{"compound": "aluminum at the coincidence-lattice interface between the (111) face of Rh and the (001) face of TiN", "system": "substituting on the most compressed Rh site, one solute atom per 1.00 nm², matched at 16:11 surface cells, rotated by 4.3°, TiN strained by 2.4% and -0.8%", "method": "DFT (r2SCAN)", "remark": "not checked against measurements; an idealized interface, with no sites tried inside the TiN", "solute binding energy relative to a substitutional site in bulk Rh, negative if bound [eV]": -0.09}
{"compound": "interfacial Mn in the Rh(111)/N-TaN(0001) coincidence interface (N-terminated TaN, WC structure type)", "system": "substituting on the most compressed Rh site, one solute atom per 1.00 nm², matched at 16:13 surface cells, rotated by 13.9°, TaN strained by 1.5% and 1.5%", "method": "DFT (r2SCAN)", "remark": "not checked against measurements; an idealized interface, with no sites tried inside the TaN", "solute binding energy relative to a substitutional site in bulk Rh, negative if bound [eV]": -0.32}
{"compound": "Nb at the Σ11 (113)[1-10] symmetric tilt grain boundary of fcc Rh", "system": "substituting on the most open Rh site, one solute atom per 0.84 nm²", "method": "DFT (r2SCAN)", "remark": "this method missed its lab check", "solute binding energy relative to a substitutional site in bulk Rh, negative if bound [eV]": -0.03}
{"compound": "Ru at the coincidence interface of Rh(111) with two sheets of graphene", "system": "substituting on the most compressed Rh site, one solute atom per 0.81 nm², matched at 13:16 surface cells, rotated by 13.9°, graphene strained by -1.6% and -1.6%", "method": "r2SCAN+rVV10", "remark": "not checked against measurements; an idealized interface, with no sites tried inside the graphene", "solute binding energy relative to a substitutional site in bulk Rh, negative if bound [eV]": -0.11}